formula; space group; case; theory; remark; result
amorphous In-Ga-O with In:Ga = 1:1; -; "O atom (bonded to 1 In and 2 Ga; 3.11 Å from the defect) at an O vacancy (charge 0; the missing O was bonded to 1 In and 3 Ga; nearest metals In at 1.5 Å, Ga at 1.6 Å, Ga at 2.7 Å, Ga at 2.7 Å and Ga at 3.1 Å)"; HSE06 on r2SCAN geometries; "such values missed their lab check; a learned potential made the glass; includes a lasting rearrangement of the glass"; quadrupole coupling C_Q of ¹⁷O 4.49 MHz
amorphous SiO2 surface with an OH density of 4.1 nm⁻²; -; "reaction O-[C3H9Si]* + Si2Cl6 → O-Si(SiCl3)Cl2* + [C3H9Si]Cl at a full inhibitor layer of (dimethylamino)trimethylsilane (bound by SiMe3(NMe2) + H* → SiC3H9* + C2H7N; 2.8 per nm²), less one molecule per cell,, 1.45 nm² of surface per supercell"; ωB97M-V//r2SCAN+rVV10; "not checked against measurements; a higher saddle may lie on the way; one patch of a glass that a learned potential made; the slab has a lower form"; "transition-state energy (relative to the separated reactants) 1.74 eV; activation barrier (from the adsorbed state) 2.40 eV"
amorphous InGaZnO4 of low density (4.75 g/cm³); -; "O atom (bonded to 1 In, 1 Ga and 1 Zn; to 1 Ga and 2 Zn without the defect; 2.65 Å from the defect) at an O vacancy (charge 0; the missing O was bonded to 2 In and 1 Ga; nearest metals In at 1.5 Å, Ga at 1.9 Å, Zn at 3.0 Å, In at 3.1 Å and Ga at 3.4 Å)"; r²SCAN; "not checked against measurements; a learned potential made the glass; includes a lasting rearrangement of the glass; with the core hole its sign may differ"; "initial-state O 1s binding-energy shift (relative to its element's mean in the defect-free film) -0.37 eV; initial-state O 1s binding-energy shift (relative to the same atom without the defect) -0.72 eV"
HfRuSi (hafnium ruthenium silicide); Ima2; r2SCAN-optimized geometry with lattice parameters c < a < b; HSE06; -; "product ρλ of resistivity and mean free path (constant mean free path, along a) 16.7 ×10⁻¹⁶ Ω m²; product ρλ of resistivity and mean free path (constant mean free path, along b) 95.7 ×10⁻¹⁶ Ω m²; product ρλ of resistivity and mean free path (constant mean free path, along c) 63.5 ×10⁻¹⁶ Ω m²; product ρλ of resistivity and mean free path (constant mean free path, from the conductivity's mean over directions) 34.9 ×10⁻¹⁶ Ω m²"
SeO⁻ + F dissociation channel of electron attachment to an isolated SeOF molecule; -; -; ωB97M-V//ωB97X-D3(BJ); not checked against measurements; thermochemical threshold energy at 0 K 1.98 eV
N interstitial inside the layer of free-standing monolayer 2H-WS2; -; -; HSE06; "the same atoms are lower as another defect; not checked against measurements"; formation energy when neutral (from N2 gas) 4.22 eV
the reaction PF3* → PF2* + F* on Ru(0001); -; -; RPBE//rev-vdW-DF2; -; "activation barrier from the adsorbed reactant 1.07 eV; energy of the transition state relative to the gas-phase reactant -0.14 eV"
Ni2Si (nickel silicide); Pnma; unsupported (001) film with a thickness of 0.7 nm, made, 12-atomic-layer slab, Ni-terminated on both sides, unrelaxed spacing of 0.64 Å to the subsurface Si layer; r²SCAN; not checked against measurements; "excess energy over the bulk crystal (0 K) 0.416 eV/atom; excess energy per nominal surface area (0 K) 2.19 J/m²"
hydroxylated monoclinic HfO2(-111) surface (2.3 terminal OH/nm², 2.3 bridging OH/nm²); -; "surface O atom (bonded to Hf, and to Hf of the adsorbate; accepting an H bond from O; level with the adsorbate-free surface's top heavy atom) beside the adsorbed product of the step O-Hf(NMe2)3* → O-Hf(NMe2)(NMeCH2)* + HNMe2 (earlier: Hf(NMe2)4 binds at O-H and loses NMe2 as HNMe2), adsorbed at an areal density of 0.76/nm²"; r2SCAN on r2SCAN+rVV10 geometries; the product may have lower forms; "Bader charge of O (ground state) -1.24 e; Bader charge of O (with the core hole, counting its charge) -0.74 e"
gas-phase reaction WO(OiPr)4 → WO(OH)(OiPr)3 + propene; -; -; ωB97M-V//PBE0-D3(BJ); not checked against measurements; "reaction enthalpy at 298 K 73.8 kJ/mol; Gibbs energy of reaction at 298 K and 1 bar 18 kJ/mol; Gibbs energy of reaction at 500 K and 1 bar -23 kJ/mol; Gibbs energy of reaction at 700 K and 1 bar -64 kJ/mol"
(110) MgF2; -; reaction Mg* + 2 F* + 2 Sn(acac)2(g) → Mg vacancy + Mg(acac)2(g) + 2 SnF(acac)(g) at a top Mg atom (originally bonded to 5 F), periodic surface cell, 1.58 nm² in area; HSE06-D3(BJ)//r2SCAN+rVV10; r2SCAN+rVV10 missed its lab check on which materials etch; overall reaction energy per atom removed 3.86 eV
gas-phase dissociative electron attachment e⁻ + Mo(CO)2(PMe3) → Mo(CO)2⁻ + PMe3; -; -; B2GP-PLYP-D3(BJ)//ωB97X-D3(BJ); not checked against measurements; thermochemical threshold energy at 0 K 1.47 eV